Relaxed structures from a DFT study of Ti substituting for Ni at the coincidence interface of NiAl(110) with Si-terminated 3C-SiC(111)

They can include metastable forms and reference structures, such as a clean host or a free molecule. Learned potentials proposed many of the starting structures, and made any amorphous part.

A slab (Al60C56Ni59Si56Ti, net moment 12 μB), relaxed in r2SCAN with the first 48 atoms held:
232
Lattice="0 8.0993 0 -14.3177 0 0 0 0 33.24" pbc="T T F"
Si -14.271 0.016 14.029
Si -2.995 0.574 14.04
Si -0.983 2.911 14
Si -4.018 3.498 13.998
Si -13.252 5.197 14.044
Si -1.98 5.768 14.022
Si -5.034 6.35 14.031
Si -8.126 6.944 14.022
Si -6.059 1.154 14.105
Si -9.154 1.729 14.142
Si -12.248 2.318 14.051
Si -7.07 4.089 14.058
Si -10.185 4.643 14.057
Si -11.228 7.547 14.056
C -2.678 2.324 14.635
C -5.705 2.917 14.592
C -0.622 4.632 14.622
C -3.672 5.217 14.618
C -12.92 6.954 14.571
C -1.64 7.537 14.625
C -4.682 0.003 14.721
C -10.888 1.192 14.744
C -13.958 1.771 14.692
C -8.787 3.513 14.713
C -11.867 4.051 14.686
C -6.752 5.821 14.674
C -9.829 6.373 14.699
C -7.776 0.564 14.789
Al -10.721 2.905 16.445
Ni -0.546 0.825 16.458
Ni -3.714 1.017 16.47
Al -13.605 2.851 16.503
Al -2.242 3.004 16.506
Al -5.167 3.062 16.527
Ni -9.293 4.966 16.465
Al -13.447 6.874 16.506
Al -2.092 6.977 16.52
Al -7.948 3.015 16.563
Ni -12.108 4.766 16.646
Ni -0.666 4.854 16.634
Ni -3.642 5.084 16.633
Ni -6.503 5.178 16.638
Al -10.624 6.894 16.598
Al -7.863 7.052 16.592
Al -5.022 7.127 16.579
Ni -11.882 0.852 16.651
Ni -6.678 0.978 16.685
Ni -9.283 0.918 16.761
Si -3.042 0.545 6.5
Si -6.113 1.128 6.512
Si -9.175 1.709 6.521
Si -12.237 2.284 6.515
Si -0.993 2.858 6.503
Si -4.07 3.438 6.506
Si -7.136 4.019 6.519
Si -10.193 4.599 6.524
Si -13.256 5.174 6.511
Si -2.016 5.751 6.498
Si -5.09 6.333 6.503
Si -8.154 6.917 6.517
Si -11.215 7.493 6.516
Si -14.284 8.065 6.504
C -7.809 0.559 7.125
C -10.873 1.136 7.126
C -13.941 1.709 7.106
C -2.697 2.289 7.099
C -5.767 2.87 7.12
C -8.83 3.449 7.134
C -11.892 4.026 7.123
C -0.644 4.603 7.098
C -3.719 5.183 7.098
C -6.787 5.764 7.114
C -9.85 6.344 7.125
C -12.915 6.918 7.112
C -1.67 7.495 7.097
C -4.742 8.076 7.104
Si -7.803 0.566 9.028
Si -10.869 1.142 9.028
Si -13.94 1.716 9.009
Si -2.695 2.296 9.003
Si -5.763 2.876 9.024
Si -8.824 3.454 9.037
Si -11.888 4.032 9.027
Si -0.64 4.611 9.002
Si -3.714 5.191 9.002
Si -6.781 5.772 9.017
Si -9.845 6.351 9.028
Si -12.912 6.924 9.015
Si -1.667 7.501 9.002
Si -4.737 8.082 9.009
C -12.569 0.569 9.634
C -1.327 1.146 9.613
C -4.396 1.723 9.628
C -13.592 3.458 9.622
C -2.343 4.041 9.605
C -5.414 4.623 9.625
C -8.479 5.202 9.642
C -11.542 5.778 9.64
C -0.294 6.355 9.62
C -3.367 6.934 9.616
C -6.436 7.514 9.634
C -9.501 8.096 9.649
C -7.46 2.304 9.66
C -10.522 2.881 9.659
Si -9.499 0.006 11.547
Si -12.573 0.575 11.53
Si -1.327 1.154 11.508
Si -4.392 1.73 11.529
Si -13.593 3.47 11.517
Si -2.339 4.053 11.498
Si -5.406 4.628 11.521
Si -8.472 5.2 11.536
Si -11.544 5.78 11.538
Si -0.29 6.361 11.52
Si -3.358 6.941 11.515
Si -6.425 7.523 11.53
Si -7.451 2.308 11.567
Si -10.519 2.886 11.561
C -14.276 0.018 12.13
C -3.024 0.584 12.137
C -0.979 2.897 12.111
C -4.033 3.479 12.106
C -13.239 5.202 12.132
C -1.99 5.793 12.116
C -5.059 6.376 12.135
C -8.129 6.953 12.147
C -6.089 1.149 12.18
C -9.153 1.736 12.214
C -12.23 2.316 12.158
C -7.105 4.06 12.154
C -10.169 4.632 12.162
C -11.192 7.531 12.16
Al -2.144 0.926 18.436
Ni -0.657 6.974 18.448
Al -13.561 0.882 18.499
Al -5.037 0.972 18.538
Ni -0.733 2.916 18.518
Ni -6.498 3.004 18.522
Ni -3.636 2.975 18.476
Ni -12.108 6.941 18.508
Ni -3.559 7.023 18.532
Ni -12.141 2.877 18.557
Ni -9.325 2.937 18.556
Al -13.576 4.922 18.567
Al -10.699 4.934 18.568
Al -7.896 4.993 18.582
Al -5.032 5.015 18.584
Al -2.147 4.974 18.551
Ni -9.271 7.005 18.608
Ni -6.446 7.056 18.614
Al -10.705 0.898 18.674
Al -7.887 0.95 18.699
Ni -3.561 0.916 20.512
Ni -0.728 0.929 20.492
Al -13.601 6.992 20.548
Ni -12.189 0.933 20.594
Ni -6.407 0.905 20.63
Al -13.616 2.936 20.573
Al -10.737 2.945 20.611
Al -5.008 2.947 20.581
Al -2.156 2.937 20.559
Al -7.862 2.955 20.616
Ni -12.173 4.958 20.566
Ni -9.302 4.97 20.58
Ni -6.423 4.98 20.595
Ni -3.565 4.969 20.594
Ni -0.726 4.966 20.58
Al -10.742 6.984 20.598
Al -7.862 6.992 20.638
Al -4.978 7.003 20.607
Al -2.131 7.003 20.556
Ni -9.302 0.92 20.685
Al -13.625 0.921 22.576
Al -10.76 0.924 22.624
Al -7.851 0.922 22.635
Al -4.969 0.919 22.626
Al -2.146 0.917 22.587
Ni -12.193 2.944 22.633
Ni -9.301 2.932 22.638
Ni -3.561 2.947 22.621
Ni -0.727 2.949 22.646
Al -13.601 4.968 22.587
Al -10.742 4.966 22.596
Al -7.87 4.961 22.606
Al -4.991 4.963 22.634
Al -2.147 4.968 22.625
Ni -12.178 7.004 22.593
Ni -9.32 7.004 22.626
Ni -6.414 6.989 22.644
Ni -0.72 6.987 22.591
Ni -6.409 2.934 22.652
Ni -3.559 6.984 22.665
Ni -12.181 0.928 24.615
Ni -9.315 0.924 24.625
Ni -6.447 0.916 24.628
Ni -0.693 0.921 24.597
Al -10.742 2.944 24.628
Ni -12.169 4.955 24.605
Ni -9.315 4.96 24.602
Ni -6.458 4.973 24.615
Ni -0.684 4.962 24.615
Al -13.574 6.991 24.584
Al -10.748 6.99 24.622
Al -7.902 6.99 24.606
Ni -3.56 0.919 24.686
Al -13.609 2.943 24.663
Al -7.863 2.945 24.662
Al -4.986 2.944 24.678
Al -2.152 2.942 24.674
Ni -3.564 4.967 24.703
Al -5.012 6.992 24.669
Al -2.114 6.992 24.653
Ni -12.155 6.993 26.537
Ni -9.331 6.997 26.541
Ni -6.595 6.999 26.53
Ni -0.549 6.994 26.518
Ni -12.142 2.94 26.557
Ni -9.334 2.941 26.551
Ni -6.397 2.945 26.605
Ni -0.752 2.946 26.609
Ni -3.561 6.989 26.585
Al -2.016 0.793 26.742
Al -10.743 0.913 26.746
Al -13.55 4.944 26.748
Al -7.919 4.946 26.742
Al -10.737 4.974 26.74
Al -2.009 5.099 26.749
Al -5.118 0.792 26.752
Al -13.561 0.945 26.751
Al -7.912 0.945 26.751
Al -5.134 5.1 26.75
Ti -3.571 2.952 27.061
